Calculations on the reaction O-InMe2* + N2O → O-InMe(OMe)* + N2 (oxidant's insertion; following O-H* + InMe3 → O-InMe2* + CH4; the grafted In is bonded to one O and one OH of the surface) on α-cristobalite SiO2(101) with 4.9 single silanols per nm² (1.63 nm² cell) with transition-state theory on HSE06-D3(BJ)//r2SCAN+rVV10 (remark: not checked against measurements) yield a lg(k/s⁻¹) for passage over the barrier from the adsorbed state at 300 °C of -7.9 and a lg(k/s⁻¹) for passage over the barrier from the adsorbed state at 400 °C of -5.0.

Calculations on the etch step (*Si)2(*SiBr)SiBr + Cl(g) → (*Si)2SiBrCl + *SiBr• (Cl• breaking the Si-Si dimer bond) on (2×1)-reconstructed Si(100) carrying one Br on every dimer atom (1.18 nm² slab cell) with transition-state theory on r2SCAN+rVV10 (remark: this method missed its lab check on barriers; a barrierless path may exist; semilocal DFT tends to lower or remove radicals' barriers) yield a lg(k/s⁻¹) at 25 °C, reactant already adsorbed of 6.0, a lg(k/s⁻¹) at 250 °C, reactant already adsorbed of 8.8 and a lg(k/s⁻¹) at 600 °C, reactant already adsorbed of 10.2.

Calculations on the etch step (*N)2(*NH)SiBr + HF(g) → (*N)2(*NH)SiF + HBr(g) (HF replacing Br) on β-Si3N4(0001) with 6.0 NH2 and 6.0 NH per nm² (1.50 nm² cell) with transition-state theory on HSE06-D3(BJ)//r2SCAN+rVV10 with a CCSD(T) cluster correction (remark: r2SCAN+rVV10 missed its lab check on barriers) yield a log10 of the rate constant in s⁻¹ for passage from the adsorbed state through the TS at 25 °C of -18.6, a log10 of the rate constant in s⁻¹ for passage from the adsorbed state through the TS at 250 °C of -4.8 and a log10 of the rate constant in s⁻¹ for passage from the adsorbed state through the TS at 600 °C of 2.6.

With transition-state theory on ωB97M-V//r2SCAN+rVV10, we obtain for the etch step (*Si)2(*SiF)GeF + HF(g) → (*Si)2GeF2 + *SiHF (HF breaking the Ge-Si dimer bond) on (100)-(2×1) Si$_{0.5}$Ge$_{0.5}$ with one F on each dimer atom (four-coordinate germanium site, initial bond distances 1.74 Å to fluorine and 2.40, 2.41 and 2.46 Å to silicon, 1.22 nm² cell) (remark: r2SCAN+rVV10 missed its lab check on barriers; one random arrangement of the alloy) a lg(k/s⁻¹) at 25 °C, reactant already adsorbed of -17.3, a lg(k/s⁻¹) at 250 °C, reactant already adsorbed of -4.4 and a lg(k/s⁻¹) at 600 °C, reactant already adsorbed of 2.5.

Calculations on the reaction C2H5* + H* → C2H6(g) (recombinative desorption) at two top atoms that face each other across a trough (Al-C2H5 and Sb-H) on AlSb (110) surface, otherwise clean (in-plane supercell area 1.61 nm²) with transition-state theory on HSE06-D3(BJ)//r2SCAN+rVV10 (remark: r2SCAN+rVV10 missed its lab check on barriers) yield a log10 k (k in s⁻¹) at 400 °C of 5.6, a log10 k (k in s⁻¹) at 550 °C of 6.8 and a log10 k (k in s⁻¹) at 700 °C of 7.7.

Calculations on the reaction SiH2CH3* + H* → SiH2* + CH4(g) (elimination from an adsorbed fragment; the group's CH3 leaves with the other site's H) at neighbouring atoms of two dimers in one row (Ge-SiH2CH3 and Ge-H) on otherwise H-covered Ge(001) with a (2×1) reconstruction (in-plane supercell area 2.56 nm²) with transition-state theory on HSE06-D3(BJ)//r2SCAN+rVV10 with a ωB97M-V cluster correction (remark: not checked against measurements; a lower path may exist; a spin crossing wasn't calculated; a state with two lone dangling bonds may have a lower, spin-polarized form) yield a log10 k (k in s⁻¹) at 300 °C of -10.9, a log10 k (k in s⁻¹) at 400 °C of -7.4 and a log10 k (k in s⁻¹) at 500 °C of -4.9.

Calculations on the ligand transfer F* + TiBr4 → Br* + TiFBr3, which hands Br to a top Ga atom (originally bonded to 3 F and 2 O) on F-terminated β-Ga$_2$O$_3$(010) (11.6 F/nm²) (1.37 nm² slab cell) with transition-state theory on r2SCAN+rVV10 (remark: this method missed its lab check on barriers; a higher saddle may lie on the way; the products lie above the transition state; the surface is metastable, as it has a lower form) yield a lg(k/s⁻¹) at 150 °C, reactant already adsorbed of 5.8, a lg(k/s⁻¹) at 250 °C, reactant already adsorbed of 7.1 and a lg(k/s⁻¹) at 350 °C, reactant already adsorbed of 8.0.

With transition-state theory on rev-vdW-DF2//r2SCAN+rVV10, we obtain for the reaction O-H* + Mn(EtCp)2 → O-Mn(EtCp)* + EtCpH (first ligand exchange) on hydroxylated alpha-Al$_2$O$_3$ (0001) surface with 15.3 bridging OH groups per square nanometre (in-plane supercell area 1.37 nm²) (remark: r2SCAN+rVV10 missed its lab check on barriers; crowded by its periodic images) a common logarithm of the rate constant in s⁻¹ for the adsorbed reactant to cross the barrier at 100 °C of 2.7, a common logarithm of the rate constant in s⁻¹ for the adsorbed reactant to cross the barrier at 200 °C of 4.9, a common logarithm of the rate constant in s⁻¹ for the adsorbed reactant to cross the barrier at 300 °C of 6.4 and a common logarithm of the rate constant in s⁻¹ for the adsorbed reactant to cross the barrier at 400 °C of 7.4.

With transition-state theory on ωB97M-V//r2SCAN+rVV10, we obtain for the ligand transfer F* + SiCl(CH3)3 → Cl* + SiF(CH3)3, which hands Cl to a top Hf atom (originally bonded to 6 F) on HfF$_4$ in the amorphous phase (1.39 nm² slab cell) (remark: r2SCAN+rVV10 missed its lab check on barriers; one site of one small amorphous model) a lg(k/s⁻¹) at 150 °C, reactant already adsorbed of 5.7, a lg(k/s⁻¹) at 250 °C, reactant already adsorbed of 7.0 and a lg(k/s⁻¹) at 350 °C, reactant already adsorbed of 7.9.

With transition-state theory on rev-vdW-DF2//r2SCAN+rVV10, we obtain for the reaction SiH3* → SiH2* + H* (decomposition of an adsorbed fragment; the group's H moves to a surface Ga atom that is two bonds from its site, and its Si atom bonds to a surface Sb atom that is bonded to its site) at two bonded surface atoms (Ga-SiH3 and Sb-H) on GaSb (110) surface, otherwise clean (in-plane supercell area 1.58 nm²) (remark: r2SCAN+rVV10 missed its lab check on barriers) a log10 k (k in s⁻¹) at 400 °C of 2.7, a log10 k (k in s⁻¹) at 550 °C of 4.4 and a log10 k (k in s⁻¹) at 700 °C of 5.6.

With transition-state theory on r2SCAN+rVV10, we obtain for the etch step Br2(g) → Br (on 1 As) + Br (on 1 In) (Br2 breaking its Br-Br bond) on (110) face of InAs with no preadsorbed species (A$_{cell}$ = 1.57 nm²) (remark: not checked against measurements; a barrierless path may exist; the saddle may be that of another motion) a log10 of the rate constant in s⁻¹ for passage from the adsorbed state through the TS at 25 °C of 11.4, a log10 of the rate constant in s⁻¹ for passage from the adsorbed state through the TS at 250 °C of 11.8 and a log10 of the rate constant in s⁻¹ for passage from the adsorbed state through the TS at 600 °C of 12.1.

Calculations on the reaction Ti(NMe2)4 → Ti(NMe2)3* + NMe2* (dissociative adsorption) on clean Ta(110) (in-plane supercell area 1.23 nm²) with transition-state theory on r2SCAN+rVV10 (remark: this method missed its lab check on barriers) yield a common logarithm of the rate constant in s⁻¹ for the adsorbed reactant to cross the barrier at 100 °C of 7.1, a common logarithm of the rate constant in s⁻¹ for the adsorbed reactant to cross the barrier at 200 °C of 8.2, a common logarithm of the rate constant in s⁻¹ for the adsorbed reactant to cross the barrier at 300 °C of 9.0 and a common logarithm of the rate constant in s⁻¹ for the adsorbed reactant to cross the barrier at 400 °C of 9.5.

Calculations on the reaction SiH2* → SiH* + H* (further dissociation; following SiH4 → SiH3* + H* and then SiH3* → SiH2* + H*; the grafted Si is bonded to three Cu of the surface) on clean Cu(111) (in-plane supercell area 0.88 nm²) with transition-state theory on RPBE//r2SCAN+rVV10 (remark: not checked against measurements) yield a log10 k (k in s⁻¹) at 100 °C of 10.4, a log10 k (k in s⁻¹) at 200 °C of 11.0, a log10 k (k in s⁻¹) at 300 °C of 11.3 and a log10 k (k in s⁻¹) at 400 °C of 11.6.

With transition-state theory on RPBE//r2SCAN+rVV10, we obtain for the etch step (*N)(*O)2Si(OH) + H2O(g) + H2O(g) → (*N)(*O)Si(OH)2 + *OH + H2O(g) (H2O breaking the Si-O back bond, with a second H2O as the proton's relay) on a-Si$_2$N$_2$O with coverages of 1.7 nm⁻² for NH$_2$, 3.4 nm⁻² for OH and 3.4 nm⁻² for NH (initial coordination shell of the reacting Si: 3 O at 1.62, 1.63 and 1.63 Å plus 1 N at 1.71 Å, scissile bond 1.63 Å, supercell area 1.18 nm²) (remark: r2SCAN+rVV10 missed its lab check on barriers; its edge-sharing tetrahedra may be unusually reactive; one patch of a glass that a learned potential made; one site of one small amorphous model; the surface is metastable, as it has a lower form; this method's largest rise lies between other states) a log10 of the rate constant in s⁻¹ for passage from the adsorbed state through the TS at 25 °C of -9.9, a log10 of the rate constant in s⁻¹ for passage from the adsorbed state through the TS at 250 °C of -0.9 and a log10 of the rate constant in s⁻¹ for passage from the adsorbed state through the TS at 600 °C of 3.8.

With transition-state theory on r2SCAN+rVV10, we obtain for the reaction Bi (second layer) + Ge (top layer) → Bi (top layer) + Ge (second layer) (direct exchange between the top two layers; the two bonded atoms swap places directly, with no adatom or vacancy to help) on clean Ge(001)-(2×1) (in-plane supercell area 2.56 nm²) (remark: not checked against measurements; its electronic state is in doubt; may be too high, as neighbouring dimers tilt alike at a saddle) a log10 k (k in s⁻¹) at 300 °C of 6.1, a log10 k (k in s⁻¹) at 400 °C of 7.1 and a log10 k (k in s⁻¹) at 500 °C of 7.9.

With transition-state theory on RPBE//r2SCAN+rVV10, we obtain for the etch step *RuO2 + *Cl → RuO2Cl(g) (the Ru is an adatom, and takes Cl from the terrace) on Ru(10$\bar{1}$0) at a terrace loading of 6.5 Cl/nm² (0.92 nm² slab cell) (remark: not checked against measurements; its electronic state is in doubt; r2SCAN+rVV10's magnetism here may be an artefact; the products lie above the transition state) a log10 k for crossing the barrier at 25 °C (k in s⁻¹) of 9.0, a log10 k for crossing the barrier at 250 °C (k in s⁻¹) of 10.6 and a log10 k for crossing the barrier at 600 °C (k in s⁻¹) of 11.4.

With transition-state theory on HSE06-D3(BJ)//r2SCAN+rVV10, we obtain for the reaction PH2* → PH* + H* (decomposition of an adsorbed fragment; the group's H moves to a surface Al atom that is two bonds from its site, and its P atom bonds to a surface As atom that is three or more bonds from its site) at two bonded surface atoms (Al-PH2 and As-H) on (110) surface of AlAs, otherwise clean (A$_{cell}$ = 1.36 nm²) (remark: r2SCAN+rVV10 missed its lab check on barriers; a lower path may exist) a log₁₀ k at 400 °C (barrier crossing, k in s⁻¹) of 0.2, a log₁₀ k at 550 °C (barrier crossing, k in s⁻¹) of 2.3 and a log₁₀ k at 700 °C (barrier crossing, k in s⁻¹) of 3.8.

With transition-state theory on r2SCAN+rVV10, we obtain for the reaction NH3 → NH2* + H* (dissociative adsorption) on clean Nb(110) (in-plane supercell area 1.23 nm²) (remark: this method missed its lab check on barriers) a common logarithm of the rate constant in s⁻¹ for the adsorbed reactant to cross the barrier at 100 °C of 7.3, a common logarithm of the rate constant in s⁻¹ for the adsorbed reactant to cross the barrier at 200 °C of 8.4, a common logarithm of the rate constant in s⁻¹ for the adsorbed reactant to cross the barrier at 300 °C of 9.1 and a common logarithm of the rate constant in s⁻¹ for the adsorbed reactant to cross the barrier at 400 °C of 9.6.

With transition-state theory on rev-vdW-DF2//r2SCAN+rVV10, we obtain for the reaction CH3(g) + H* → CH4(g) (abstraction by a radical) at a surface N adatom on H-covered AlN(0001) with a 2×2 N-adatom reconstruction (in-plane supercell area 1.00 nm²) (remark: r2SCAN+rVV10 missed its lab check on barriers; a higher saddle may lie on the way; an electron probably moves on adsorption; the barrier may be largely the molecule's release from another site; the surface has already gained unpaired spins) a common logarithm of the rate constant in s⁻¹ for the adsorbed reactant to cross the barrier at 1100 °C of 10.3, a common logarithm of the rate constant in s⁻¹ for the adsorbed reactant to cross the barrier at 1350 °C of 10.8 and a common logarithm of the rate constant in s⁻¹ for the adsorbed reactant to cross the barrier at 1600 °C of 11.1.

Calculations on the reaction O-H* + ZnEt2 → O-ZnEt* + C2H6 (first ligand exchange) on hydroxylated hexagonal La2O3(0001), with 10.0 OH per nm² (1.20 nm² cell) with transition-state theory on ωB97M-V//r2SCAN+rVV10 (remark: r2SCAN+rVV10 missed its lab check on barriers) yield a common logarithm of the rate constant in s⁻¹ for the adsorbed reactant to cross the barrier at 100 °C of -0.3, a common logarithm of the rate constant in s⁻¹ for the adsorbed reactant to cross the barrier at 200 °C of 2.3, a common logarithm of the rate constant in s⁻¹ for the adsorbed reactant to cross the barrier at 300 °C of 4.0 and a common logarithm of the rate constant in s⁻¹ for the adsorbed reactant to cross the barrier at 400 °C of 5.2.

Calculations on the reaction O-H* + O-Sn(OMe)3* → (O)2Sn(OMe)2* + MeOH (later ligand exchange; following O-H* + Sn(OMe)4 → O-Sn(OMe)3* + MeOH; the grafted Sn is bonded to one O and one OH of the surface) on hydroxylated rutile SnO$_2$(110) with 4.7 terminal and 4.7 bridging OH groups per nm² (in-plane supercell area 1.29 nm²) with transition-state theory on HSE06-D3(BJ)//r2SCAN+rVV10 (remark: r2SCAN+rVV10 missed its lab check on barriers; a lower path may exist; sensitive to the slab's thickness; the products lie above the transition state; the starting surface has a lower form) yield a log10 k (k in s⁻¹) at 100 °C of 6.7, a log10 k (k in s⁻¹) at 200 °C of 7.9, a log10 k (k in s⁻¹) at 300 °C of 8.8 and a log10 k (k in s⁻¹) at 400 °C of 9.3.

With transition-state theory on HSE06-D3(BJ)//r2SCAN+rVV10, we obtain for the reaction AsH2* → AsH* + H* (decomposition of an adsorbed fragment; the group's H moves to a surface P atom that is three or more bonds from its site, and its As atom bonds to a surface P atom that is three or more bonds from its site) at two bonded surface atoms (Ga-AsH2 and P-H) on otherwise clean GaP(110) (1.25 nm² cell) (remark: r2SCAN+rVV10 missed its lab check on barriers; its electronic state is in doubt; the saddle may be that of another motion) a log₁₀ k at 400 °C (barrier crossing, k in s⁻¹) of 1.5, a log₁₀ k at 550 °C (barrier crossing, k in s⁻¹) of 3.6 and a log₁₀ k at 700 °C (barrier crossing, k in s⁻¹) of 5.0.

Calculations on the reaction C3H8(g) → CH(CH3)2* + H* (dissociative adsorption; CH(CH3)2 goes to the In adatom and H to the In rest atom) at an adatom and the nearest rest atom (bare In and bare In) on clean InN(0001)-(2×2) with In adatoms (in-plane supercell area 1.30 nm²) with transition-state theory on HSE06-D3(BJ)//r2SCAN+rVV10 (remark: r2SCAN+rVV10 missed its lab check on barriers; its electronic state is in doubt; the path was followed in a higher electronic state; the surface has already gained unpaired spins) yield a common logarithm of the rate constant in s⁻¹ for the adsorbed reactant to cross the barrier at 400 °C of -1.0, a common logarithm of the rate constant in s⁻¹ for the adsorbed reactant to cross the barrier at 550 °C of 1.3 and a common logarithm of the rate constant in s⁻¹ for the adsorbed reactant to cross the barrier at 700 °C of 3.0.

With transition-state theory on HSE06-D3(BJ)//r2SCAN+rVV10, we obtain for the reaction O-H* + ZnEt2 → O-ZnEt* + C2H6 (first ligand exchange) on hydroxylated monoclinic ZrO2(-111), with 2.3 terminal OH, 2.3 bridging OH and 2.3 H2O per nm² (1.33 nm² cell) (remark: r2SCAN+rVV10 missed its lab check on barriers; other bonds change too) a common logarithm of the rate constant in s⁻¹ for the adsorbed reactant to cross the barrier at 100 °C of 7.4, a common logarithm of the rate constant in s⁻¹ for the adsorbed reactant to cross the barrier at 200 °C of 8.7, a common logarithm of the rate constant in s⁻¹ for the adsorbed reactant to cross the barrier at 300 °C of 9.5 and a common logarithm of the rate constant in s⁻¹ for the adsorbed reactant to cross the barrier at 400 °C of 10.1.

With transition-state theory on r2SCAN+rVV10, we obtain for the ligand transfer F* + Sn(CH3)4 → CH3* + SnF(CH3)3, which hands CH3 to a top Zn atom (originally bonded to 4 F and 1 O) on fluorinated wurtzite ZnO(10-10), with 11.9 F per nm² (1.34 nm² cell) (remark: this method missed its lab check on barriers; the products lie above the transition state; the surface is metastable, as it has a lower form) a lg(k/s⁻¹) at 150 °C, reactant already adsorbed of 4.1, a lg(k/s⁻¹) at 250 °C, reactant already adsorbed of 5.7 and a lg(k/s⁻¹) at 350 °C, reactant already adsorbed of 6.8.